Calculated properties

Calculations on ordered PdSi$_{0.5}$Ge$_{0.5}$ (space group Pmc2$_1$) with GGA-PBE (remark: doubtful: it includes the strain energy of another functional's geometry) yield a mixing energy relative to PdGe and PdSi in the Pnma structure of 15.41 meV atom⁻¹.